- Cs$_3$As(10$\bar{1}$3) surface (P6$_3$cm, #185): r²SCAN+rVV10 (remark: perhaps lowered by a distortion) surface energy γ 0.29 J m⁻²
- Ti$_2$W(21$\bar{3}$0) surface (P$\bar{3}$m1, #164): DFT-r2SCAN surface energy γ 2.36 J m⁻²
- calcite-type InBO$_3$(10$\bar{1}$7) surface: DFT-r2SCAN surface energy γ 1.20 J m⁻²
- CaAl2Te4 (R-3m), (0001) surface: r²SCAN+rVV10 surface energy γ 0.11 J m⁻²